[r2SCAN meta-GGA] ZnGa2S4 (P-3m1): formation enthalpy = -0.66 eV atom⁻¹
[r2SCAN meta-GGA] hexagonal vanadium ruthenium arsenide VRuAs (No. 189): bulk modulus B = 189 GPa